Calculated properties

Calculations on the gas-phase reaction InMe2(Me-amd) → InMe2 + Me-amd (Me-amd: N,N'-dimethylacetamidinato) with a collision-limit estimate on PBE0-D3(BJ) (remark: not checked against measurements) yield a log10 of the upper limit to the high-pressure-limit rate constant (s⁻¹) at 200 °C of -17.4, a log10 of the upper limit to the high-pressure-limit rate constant (s⁻¹) at 300 °C of -10.9 and a log10 of the upper limit to the high-pressure-limit rate constant (s⁻¹) at 400 °C of -6.3. With a collision-limit estimate on r2SCAN-D4//PBE0-D3(BJ), we obtain for the gas-phase reaction ScCp2(iPr) → ScCp2 + iPr (remark: not checked against measurements) a log10 of the upper limit to the high-pressure-limit rate constant (s⁻¹) at 200 °C of -2.3, a log10 of the upper limit to the high-pressure-limit rate constant (s⁻¹) at 300 °C of 1.6 and a log10 of the upper limit to the high-pressure-limit rate constant (s⁻¹) at 400 °C of 4.4. With a collision-limit estimate on r2SCAN-D4//PBE0-D3(BJ), we obtain for the gas-phase reaction YCl2(OiPr) → YCl2 + OiPr (remark: not checked against measurements) a log10 of the upper limit to the high-pressure-limit rate constant (s⁻¹) at 200 °C of -34.3, a log10 of the upper limit to the high-pressure-limit rate constant (s⁻¹) at 300 °C of -25.1 and a log10 of the upper limit to the high-pressure-limit rate constant (s⁻¹) at 400 °C of -18.6. Calculations on the gas-phase reaction HfBr3 → HfBr2 + Br with a collision-limit estimate on PBE0-D3(BJ) (remark: not checked against measurements) yield a log10 of the upper limit to the high-pressure-limit rate constant (s⁻¹) at 200 °C of -32.4, a log10 of the upper limit to the high-pressure-limit rate constant (s⁻¹) at 300 °C of -24.0 and a log10 of the upper limit to the high-pressure-limit rate constant (s⁻¹) at 400 °C of -18.0. With a collision-limit estimate on r2SCAN-D4//PBE0-D3(BJ), we obtain for the gas-phase reaction TaCl4(OEt) → TaCl4 + OEt (remark: not checked against measurements) a log10 of the upper limit to the high-pressure-limit rate constant (s⁻¹) at 200 °C of -22.5, a log10 of the upper limit to the high-pressure-limit rate constant (s⁻¹) at 300 °C of -15.1 and a log10 of the upper limit to the high-pressure-limit rate constant (s⁻¹) at 400 °C of -10.0. Calculations on the gas-phase reaction Cu(dmae) → Cu + dmae (dmae: 2-dimethylaminoethoxo) with a collision-limit estimate on ωB97M(2)//PBE0-D3(BJ) (remark: not checked against measurements) yield a log10 of the upper limit to the high-pressure-limit rate constant (s⁻¹) at 200 °C of -18.4, a log10 of the upper limit to the high-pressure-limit rate constant (s⁻¹) at 300 °C of -12.2 and a log10 of the upper limit to the high-pressure-limit rate constant (s⁻¹) at 400 °C of -7.8. With a collision-limit estimate on r2SCAN-D4//PBE0-D3(BJ), we obtain for the gas-phase reaction HfCl → Hf + Cl (remark: not checked against measurements; spin-orbit coupling is treated only roughly; the program warned about an electronic state) a log10 of the upper limit to the high-pressure-limit rate constant (s⁻¹) at 200 °C of -37.6, a log10 of the upper limit to the high-pressure-limit rate constant (s⁻¹) at 300 °C of -28.5 and a log10 of the upper limit to the high-pressure-limit rate constant (s⁻¹) at 400 °C of -22.1. With a collision-limit estimate on PBE0-D3(BJ), we obtain for the gas-phase reaction Fe(C2H4)(CO)4 → Fe(C2H4)(CO)3 + CO (remark: not checked against measurements; a ground state's spin is unsure) a log10 of the upper limit to the high-pressure-limit rate constant (s⁻¹) at 200 °C of 4.3, a log10 of the upper limit to the high-pressure-limit rate constant (s⁻¹) at 300 °C of 7.0 and a log10 of the upper limit to the high-pressure-limit rate constant (s⁻¹) at 400 °C of 8.9. With a collision-limit estimate on ωB97M-V//PBE0-D3(BJ), we obtain for the gas-phase reaction ZrCl2(OiPr)2 → ZrCl2(OiPr) + OiPr (remark: not checked against measurements) a log10 of the upper limit to the high-pressure-limit rate constant (s⁻¹) at 200 °C of -33.6, a log10 of the upper limit to the high-pressure-limit rate constant (s⁻¹) at 300 °C of -24.1 and a log10 of the upper limit to the high-pressure-limit rate constant (s⁻¹) at 400 °C of -17.5. Calculations on the gas-phase reaction ZnCl2(thf) → ZnCl2 + THF (thf: tetrahydrofuran) with a collision-limit estimate on ωB97M-V//PBE0-D3(BJ) (remark: not checked against measurements) yield a log10 of the upper limit to the high-pressure-limit rate constant (s⁻¹) at 200 °C of 9.0, a log10 of the upper limit to the high-pressure-limit rate constant (s⁻¹) at 300 °C of 10.4 and a log10 of the upper limit to the high-pressure-limit rate constant (s⁻¹) at 400 °C of 11.5. With a collision-limit estimate on ωB97M-V//PBE0-D3(BJ), we obtain for the gas-phase reaction Ti(NHMe)(OMe)3 → Ti(OMe)3 + NHMe (remark: not checked against measurements) a log10 of the upper limit to the high-pressure-limit rate constant (s⁻¹) at 200 °C of -12.3, a log10 of the upper limit to the high-pressure-limit rate constant (s⁻¹) at 300 °C of -6.6 and a log10 of the upper limit to the high-pressure-limit rate constant (s⁻¹) at 400 °C of -2.6. Calculations on the gas-phase reaction GeCl3I → GeCl2I + Cl with a collision-limit estimate on r2SCAN-D4//PBE0-D3(BJ) (remark: not checked against measurements) yield a log10 of the upper limit to the high-pressure-limit rate constant (s⁻¹) at 200 °C of -20.5, a log10 of the upper limit to the high-pressure-limit rate constant (s⁻¹) at 300 °C of -13.9 and a log10 of the upper limit to the high-pressure-limit rate constant (s⁻¹) at 400 °C of -9.2. With a collision-limit estimate on ωB97M-V//PBE0-D3(BJ), we obtain for the gas-phase reaction [SnCl2]2 → 2 SnCl2 (remark: not checked against measurements) a log10 of the upper limit to the high-pressure-limit rate constant (s⁻¹) at 200 °C of 6.2, a log10 of the upper limit to the high-pressure-limit rate constant (s⁻¹) at 300 °C of 8.3 and a log10 of the upper limit to the high-pressure-limit rate constant (s⁻¹) at 400 °C of 9.8. With a collision-limit estimate on r2SCAN-D4//PBE0-D3(BJ), we obtain for the gas-phase reaction Sn(NMe2)2(OiPr)2 → Sn(NMe2)(OiPr)2 + NMe2 (remark: not checked against measurements) a log10 of the upper limit to the high-pressure-limit rate constant (s⁻¹) at 200 °C of 0.1, a log10 of the upper limit to the high-pressure-limit rate constant (s⁻¹) at 300 °C of 3.8 and a log10 of the upper limit to the high-pressure-limit rate constant (s⁻¹) at 400 °C of 6.3. Calculations on the gas-phase reaction [MoOF4]2 → 2 MoOF4 with a collision-limit estimate on ωB97M(2)//PBE0-D3(BJ) (remark: not checked against measurements) yield a log10 of the upper limit to the high-pressure-limit rate constant (s⁻¹) at 200 °C of 11.0 and a log10 of the upper limit to the high-pressure-limit rate constant (s⁻¹) at 300 °C of 12.3. Calculations on the gas-phase reaction Nb(NtBu)(OEt)3 → Nb(NtBu)(OEt)2 + OEt with a collision-limit estimate on PBE0-D3(BJ) (remark: not checked against measurements) yield a log10 of the upper limit to the high-pressure-limit rate constant (s⁻¹) at 200 °C of -26.4, a log10 of the upper limit to the high-pressure-limit rate constant (s⁻¹) at 300 °C of -18.2 and a log10 of the upper limit to the high-pressure-limit rate constant (s⁻¹) at 400 °C of -12.3. With a collision-limit estimate on ωB97M-V//PBE0-D3(BJ), we obtain for the gas-phase reaction WO2(OMe)2 → WO2(OMe) + OMe (remark: not checked against measurements) a log10 of the upper limit to the high-pressure-limit rate constant (s⁻¹) at 200 °C of -28.5, a log10 of the upper limit to the high-pressure-limit rate constant (s⁻¹) at 300 °C of -20.2 and a log10 of the upper limit to the high-pressure-limit rate constant (s⁻¹) at 400 °C of -14.3. Calculations on the gas-phase reaction AlCl2 → AlCl + Cl with a collision-limit estimate on CCSD(T)//PBE0-D3(BJ) (remark: not checked against measurements) yield a log10 of the upper limit to the high-pressure-limit rate constant (s⁻¹) at 200 °C of -16.1, a log10 of the upper limit to the high-pressure-limit rate constant (s⁻¹) at 300 °C of -10.6 and a log10 of the upper limit to the high-pressure-limit rate constant (s⁻¹) at 400 °C of -6.8. With a collision-limit estimate on ωB97M-V//PBE0-D3(BJ), we obtain for the gas-phase reaction ScCl2(OtBu) → ScCl2 + OtBu (remark: not checked against measurements; unsure, as CCSD(T) disagrees) a log10 of the upper limit to the high-pressure-limit rate constant (s⁻¹) at 200 °C of -35.6, a log10 of the upper limit to the high-pressure-limit rate constant (s⁻¹) at 300 °C of -26.1 and a log10 of the upper limit to the high-pressure-limit rate constant (s⁻¹) at 400 °C of -19.5. With a collision-limit estimate on r2SCAN-D4//PBE0-D3(BJ), we obtain for the gas-phase reaction Cu(Me-amd) → Cu + Me-amd (Me-amd: N,N'-dimethylacetamidinato) (remark: not checked against measurements) a log10 of the upper limit to the high-pressure-limit rate constant (s⁻¹) at 200 °C of -11.0, a log10 of the upper limit to the high-pressure-limit rate constant (s⁻¹) at 300 °C of -6.2 and a log10 of the upper limit to the high-pressure-limit rate constant (s⁻¹) at 400 °C of -2.8. Calculations on the gas-phase reaction GaCl2(NHiPr) → GaCl2 + NHiPr with a collision-limit estimate on CCSD(T)//PBE0-D3(BJ) (remark: not checked against measurements) yield a log10 of the upper limit to the high-pressure-limit rate constant (s⁻¹) at 200 °C of -18.9, a log10 of the upper limit to the high-pressure-limit rate constant (s⁻¹) at 300 °C of -12.1 and a log10 of the upper limit to the high-pressure-limit rate constant (s⁻¹) at 400 °C of -7.3. Calculations on the gas-phase reaction Ti(SiH3)(NMe2)3 → Ti(SiH3)(NMe2)2 + NMe2 with a collision-limit estimate on r2SCAN-D4//PBE0-D3(BJ) (remark: not checked against measurements) yield a log10 of the upper limit to the high-pressure-limit rate constant (s⁻¹) at 200 °C of -17.1, a log10 of the upper limit to the high-pressure-limit rate constant (s⁻¹) at 300 °C of -10.5 and a log10 of the upper limit to the high-pressure-limit rate constant (s⁻¹) at 400 °C of -5.9. With a collision-limit estimate on r2SCAN-D4//PBE0-D3(BJ), we obtain for the gas-phase reaction GaH2(NH2) → GaH(NH2) + H (remark: not checked against measurements) a log10 of the upper limit to the high-pressure-limit rate constant (s⁻¹) at 200 °C of -19.6, a log10 of the upper limit to the high-pressure-limit rate constant (s⁻¹) at 300 °C of -13.2 and a log10 of the upper limit to the high-pressure-limit rate constant (s⁻¹) at 400 °C of -8.7. Calculations on the gas-phase reaction PH2(NCO) → PH2 + NCO with a collision-limit estimate on ωB97M(2)//PBE0-D3(BJ) (remark: not checked against measurements) yield a log10 of the upper limit to the high-pressure-limit rate constant (s⁻¹) at 200 °C of -21.3, a log10 of the upper limit to the high-pressure-limit rate constant (s⁻¹) at 300 °C of -14.5 and a log10 of the upper limit to the high-pressure-limit rate constant (s⁻¹) at 400 °C of -9.6. Calculations on the gas-phase reaction Ge(allyl)Me3 → GeMe3 + allyl with a collision-limit estimate on ωB97M-V//PBE0-D3(BJ) (remark: not checked against measurements) yield a log10 of the upper limit to the high-pressure-limit rate constant (s⁻¹) at 200 °C of -11.2, a log10 of the upper limit to the high-pressure-limit rate constant (s⁻¹) at 300 °C of -6.0 and a log10 of the upper limit to the high-pressure-limit rate constant (s⁻¹) at 400 °C of -2.3. Calculations on the gas-phase reaction MgHCl → MgCl + H with a collision-limit estimate on CCSD(T)//PBE0-D3(BJ) (remark: not checked against measurements) yield a log10 of the upper limit to the high-pressure-limit rate constant (s⁻¹) at 200 °C of -15.9, a log10 of the upper limit to the high-pressure-limit rate constant (s⁻¹) at 300 °C of -10.3 and a log10 of the upper limit to the high-pressure-limit rate constant (s⁻¹) at 400 °C of -6.4. Calculations on the gas-phase reaction [GaH]2 → 2 GaH with a collision-limit estimate on PBE0-D3(BJ) (remark: not checked against measurements) yield a log10 of the upper limit to the high-pressure-limit rate constant (s⁻¹) at 200 °C of 1.6, a log10 of the upper limit to the high-pressure-limit rate constant (s⁻¹) at 300 °C of 4.0 and a log10 of the upper limit to the high-pressure-limit rate constant (s⁻¹) at 400 °C of 5.7. Calculations on the gas-phase reaction Co(CO)2(NO)(NCMe) → Co(CO)(NO)(NCMe) + CO (NCMe: acetonitrile) with a collision-limit estimate on PBE0-D3(BJ) (remark: not checked against measurements; the functionals disagree widely) yield a log10 of the upper limit to the high-pressure-limit rate constant (s⁻¹) at 200 °C of 4.9, a log10 of the upper limit to the high-pressure-limit rate constant (s⁻¹) at 300 °C of 7.3 and a log10 of the upper limit to the high-pressure-limit rate constant (s⁻¹) at 400 °C of 8.9. Calculations on the gas-phase reaction SnEt2 → SnEt + Et with a collision-limit estimate on ωB97M(2)//PBE0-D3(BJ) (remark: not checked against measurements) yield a log10 of the upper limit to the high-pressure-limit rate constant (s⁻¹) at 200 °C of -4.3, a log10 of the upper limit to the high-pressure-limit rate constant (s⁻¹) at 300 °C of -0.1 and a log10 of the upper limit to the high-pressure-limit rate constant (s⁻¹) at 400 °C of 2.8. With a collision-limit estimate on CCSD(T)//PBE0-D3(BJ), we obtain for the gas-phase reaction BH2(SMe) → BH2 + SMe (remark: not checked against measurements) a log10 of the upper limit to the high-pressure-limit rate constant (s⁻¹) at 200 °C of -32.7, a log10 of the upper limit to the high-pressure-limit rate constant (s⁻¹) at 300 °C of -23.8 and a log10 of the upper limit to the high-pressure-limit rate constant (s⁻¹) at 400 °C of -17.6. With a collision-limit estimate on PBE0-D3(BJ), we obtain for the gas-phase reaction InMe(OH)2 → InMe(OH) + OH (remark: not checked against measurements) a log10 of the upper limit to the high-pressure-limit rate constant (s⁻¹) at 200 °C of -20.7, a log10 of the upper limit to the high-pressure-limit rate constant (s⁻¹) at 300 °C of -14.0 and a log10 of the upper limit to the high-pressure-limit rate constant (s⁻¹) at 400 °C of -9.3. Calculations on the gas-phase reaction [InH2(OEt)]2 → 2 InH2(OEt) with a collision-limit estimate on r2SCAN-D4//PBE0-D3(BJ) (remark: not checked against measurements) yield a log10 of the upper limit to the high-pressure-limit rate constant (s⁻¹) at 200 °C of -2.9, a log10 of the upper limit to the high-pressure-limit rate constant (s⁻¹) at 300 °C of 1.1 and a log10 of the upper limit to the high-pressure-limit rate constant (s⁻¹) at 400 °C of 4.0.